| formula | symmetry | case | functional | remark | result |
|---|---|---|---|---|---|
| In₃AuSr₃Ge₂ | P-62m | (10-10) surface, 6.5 Å film | HSE06 | - | WF 3.2 eV |
| PtCa₂Ge₂ | C2/m | - | HSE06 | - | density of electronic states g(E) within roughly 0.4 eV on either side of the Fermi level 0.318 states/eV per atom |
| Cd2SPo | I-42d | - | PET-MAD-S 1.6 (machine-learned potential) | - | bulk modulus K 46 GPa |
| Rh₂HfY₂ | P4/mbm | - | AM05 | - | density of electronic states g(E) within roughly 0.4 eV on either side of the Fermi level 0.792 states/eV per atom |
| Mo₈W₃Nb | Cmmm | (010) surface, 4.7 Å film | PBEsol | - | density of electronic states g(E) within roughly 0.2 eV on either side of the Fermi level 1.816 states/eV per atom |
| MnPtNi4 | P2/m | - | PET-OMat-S (machine-learned potential) | - | bulk modulus K 164 GPa |
| Ni₂Pt₃Co₂Fe | P4mm | - | PBEsol | - | density of electronic states g(E) within roughly 0.4 eV on either side of the Fermi level 1.278 states/eV per atom; spin polarization P close to the Fermi level -42.55 %; maximum site-projected spin moment 2.743 μB |
| BaSrPd2Zn2 | P-3m1 | Au substituting for Zn, 1 in 8 | PBEsol | doubtful | density of electronic states g(E) within roughly 0.4 eV on either side of the Fermi level 0.397 states/eV per atom |
| Ti₂NbC₃ | P-3m1 | neutral missing titanium atom, 24-atom cell, from the pure elements | PBEsol | - | ΔEf 8.2 eV |
| CuIr₂Sc₄Mg | R-3m | neutral missing copper atom, 32-atom cell | r2SCAN | - | average displacement of first-nearest-neighbor atoms away from the defect site -0.057 Å; max. displacement of host atoms 0.116 Å |
| InBiS2 | C2/m | (010) surface, 3.7 Å film | r2SCAN | - | calculated smallest valence-to-conduction band gap at the same k-point 0.907 eV |
| BiSnIn | I4mm | (100) surface, 9.0 Å film | r²SCAN+SOC | doubtful | density of electronic states g(E) within roughly 0.2 eV on either side of the Fermi level 0.520 states/eV per atom |
| BiInSb2Se6 | Cm | sheet, 1 layer | rVV10 | - | calculated smallest valence-to-conduction band gap at the same k-point 1.120 eV |
| InRuNb₆ | Pm-3 | - | r2SCAN | - | density of electronic states g(E) within roughly 0.4 eV on either side of the Fermi level 0.730 states/eV per atom |
| Rb2SrZn2Se2S2 | Cm | - | r2SCAN | - | E_mix (ref. Rb₂SrZn₂S₄ and Rb₂SrZn₂Se₄, both C2/m) 4.768 meV atom⁻¹ |
| Ga₂Ag₂S₃Te | C2 | bromine substituting for sulfur (site 1 of 2), 1 in 12 | r2SCAN | - | a-axis lattice constant 12.57 Å; b lattice parameter 5.752 Å; cell length c 6.064 Å; ⟨dNN⟩ (dopant site, 4-fold coordination) 2.791 Å; change in average atomic volume 2.570 % |